| formula | space group | functional | remark | formation energy per atom [eV/atom] | expt. |
|---|---|---|---|---|---|
| Sc2FeAl4Si2 | I4/mmm | vdW-DF-cx | - | -0.54 | - |
| SrPb3Ti4O12 | Amm2 | DFT-r2SCAN | - | -2.81 | - |
| beta-chromium heminitride | - | DFT-r2SCAN | - | -0.25 | formation enthalpy -25.6 kcal/mol (298 K) |
| BaGa2B2O7 | R32 | DFT-HSE06 | - | -2.47 | - |
| MoWC2 | P-6m2 | DFT-PBEsol | - | -0.24 | - |
| Pb5S2Se2Te | C2/m | DFT-PBEsol | - | -0.50 | - |
| Ag2MnTeO6 | R3 | mBEEF | doubtful: it includes the strain energy of another functional's geometry | -1.20 | - |
| In4BP5 | R3m | PET-OMAD-S (machine-learned potential) | - | 0.01 | - |